SiH$_2$I* on Si-terminated RhSi(011) (MnP prototype, b < a < c) at a preadsorbed Cl coverage of 8.8 nm⁻², A = 1.58 nm² by rev-vdW-DF2 => net charge of the adsorbed species by Bader analysis 0.70 e, change in work function due to adsorption -0.33 eV, highest unscaled harmonic adsorbate frequency ω$_{max}$ 2188 cm⁻¹
CH3O adsorbed on Mo(110) precovered with 12.5 CO per nm², 1.12 nm² cell by rev-vdW-DF2 => net charge of the adsorbed species by Bader analysis -0.47 e, change in work function due to adsorption -0.03 eV, highest unscaled harmonic adsorbate frequency ω$_{max}$ 3153 cm⁻¹
CH3 adsorbed on Al-terminated RuAl(100) precovered with 1.9 tmm per nm², 1.07 nm² cell, tmm: trimethylenemethane by rev-vdW-DF2 => net charge of the adsorbed species by Bader analysis -0.78 e, change in work function due to adsorption 0.23 eV, highest unscaled harmonic adsorbate frequency ω$_{max}$ 2963 cm⁻¹
CH$_3$CCHC(CH$_2$)O on a NiSi(010) surface terminated by both Ni and Si atoms (indexed with b < a < c) by rev-vdW-DF2 => net charge of the adsorbed species by Bader analysis -1.92 e, work-function difference between the surface with and without the adsorbate, one adsorbate per 1.16 nm² -0.67 eV, highest unscaled harmonic adsorbate frequency ω$_{max}$ 3036 cm⁻¹